At the SevenNet-0 (machine-learned potential) level, La3Pd2NiSn3 in #189 (remark: without LO-TO splitting) shows an ω_max(Γ) of 166 1/cm.
According to r2SCAN+SOC, a neutral niobium vacancy (site 3 of 3) in Nb3MoS7Se in #160 (supercell of 36 atoms) has a density of electronic states g(E) within roughly 0.4 eV on either side of the Fermi level of 0.457 states/eV per atom.
At the r2SCAN level, PdNi3 in #12 shows a lowest ω_opt(Γ) (< 0 if imaginary) of -123.7 1/cm.
According to PBEsol, the (010) surface of GdTaO4 in P2/c (16.4 Å film) has a magnetic moment per atom of 1.17 μB per atom.
At the r2SCAN+rVV10 level, a LaRhNiSnAs(100) slab in #129 (slab thickness = 6.4 Å) (remark: doubtful: the cell's symmetry or starting geometry may have kept it from a lower structure) shows a work function of 3.98 eV.
At the r2SCAN level, nitrogen-site selenium in Hf4ZnN2S in #187 (substitution level 1/8) shows a density of electronic states g(E) within roughly 0.4 eV on either side of the Fermi level of 0.333 states/eV per atom.
According to r2SCAN, ordered HfTa0.5Nb0.5O4 in #35 has a unit-cell parameter a of 6.832 Å, a b lattice parameter of 6.835 Å and a unit-cell edge length c of 6.286 Å.
At the r2SCAN level, scandium-site niobium (9-fold site) in Sc5Si2Sb in #69 (substitution level 1/20) shows a density of electronic states g(E) within roughly 0.4 eV on either side of the Fermi level of 1.063 states/eV per atom.
According to PET-MAD-S 1.6 (machine-learned potential), the (110) surface of Ru2Al3 in I4/mmm (6.5 Å film) has a surface energy of 2.26 J/m^2.
According to PBEsol, ordered Al0.125In0.125Ga0.75As0.25Sb0.75 in #8 has an atomic volume of 27.9 A^3/atom.
According to LDA, the (010) surface of ZrRhGe in Pnma (8.0 Å film) has a computed energy gap of 0.00 eV.
According to PBEsol, YSc2InN4 in #10 (remark: doubtful) has a mean electronic dielectric constant ε_∞ of 10.44 and a direction-averaged n(0) of 3.231.